Simulation summary

At the r2SCAN meta-GGA level, the point defect Cl_Se (next to 6 Sn) in SrSn2Se3 [P-3m1] (1-in-12 replacement) shows a substitution energy of 0.3 eV.